## triclinic C₈H₁₂IN₃ (P-1)
r²SCAN+rVV10 results
calculated VBM–CBM gap: 3.66 eV

## triclinic RuP₃ (P-1)
r²SCAN results
stiffness matrix element C11: 343 GPa
stiffness matrix element C12: 87.4 GPa
stiffness matrix element C13: 57.5 GPa
stiffness matrix element C22: 347 GPa
stiffness matrix element C23: 81.4 GPa
stiffness matrix element C33: 389 GPa

## cubic Sr₆Mg₂₃ (Fm-3m)
r²SCAN results
calculated VBM–CBM gap: 0.00 eV

## Ba2Au3Sn4Bi (P-4m2)
r²SCAN results
Bader volume averaged over Ba sites: 28.3 Å³
Bader volume averaged over Au sites: 29.4 Å³
Bader volume averaged over Sn sites: 26.2 Å³
Bader volume averaged over Bi sites: 31.5 Å³

## trigonal Na₃TcO₅ (P3₁21)
r²SCAN shifted to the HSE06 gap results
long-wavelength refractive index: 2.04
electronic contribution to the dielectric constant: 4.17
refractive index at 589 nm: 2.16
long-wavelength Δn: 0.017
birefringence at 589 nm: 0.023
constringence: 11

## Sc3Zn2Al (Cmmm)
r²SCAN results
occupation n_3d per Sc atom: 2.1
occupied Sc 3d band centre relative to E_F: -1.64 eV
occupation n_3d per Zn atom: 9.9
occupied Zn 3d band centre relative to E_F: -7.28 eV
occupation n_3p per Al atom: 2.8
occupied Al 3p band centre relative to E_F: -2.40 eV

## orthorhombic NaNi₄S₂ (Cmmm)
r²SCAN results
cell volume per atom: 14.3 Å3/atom

## orthorhombic BeSeO₃·H₂O (P2₁2₁2₁)
r²SCAN shifted to the HSE06 gap results
long-wavelength refractive index: 1.70
electronic contribution to the dielectric constant: 2.89
refractive index at 589 nm: 1.72
long-wavelength Δn: 0.105
birefringence at 589 nm: 0.112
constringence: 49